Simulation summary

We ran r²SCAN on CuMn2 in No. 139 and found that its density ρ is 7.18 g cm⁻³, its formation energy ΔEcp relative to the most competing phases is -78 meV/atom, its energy of cohesion is 3.57 eV/atom and its electronic DOS g(EF) is 0.26 per eV per atom.
When Ni2SiS4 in Fd-3m is calculated with r²SCAN, the density ρ is 3.97 g cm⁻³, the formation energy ΔEcp relative to the most competing phases is 69 meV/atom and the energy of cohesion is 4.21 eV/atom.
When Y3ThFe6Rh2Ge8 in Cm is calculated with r²SCAN, the V/N is 17.2 Å^3/atom.
When Ag5F12H2 in No. 12 is calculated with r²SCAN, the net spin moment is 0.00 μ_B/atom.